| compound | symmetry | case | theory | result |
|---|---|---|---|---|
| cubic BaFeO₃ | No. 221 | Ga at the Fe position, 1 in every 7 substituted | HSE06 | density of states within about 0.4 eV of the Fermi energy 0.124 states/eV per atom; DOS spin polarization near E_F 28.88 %; total magnetization of the cell 23 μ_B; largest atomic spin magnetic moment 3.453 μ_B |
| (101) Sc₅AuAl₄ surface | No. 123 | slab thickness = 9.9 Å | PBEsol | work function φ 3.64 eV |